HSE06 predicts that an Al–Li defect pair (Al_Hf–Li_i) in monoclinic hafnia [P21/c] has a net spin moment (charge +1) of 1 μB and a net spin moment (charge 0) of 0 μB.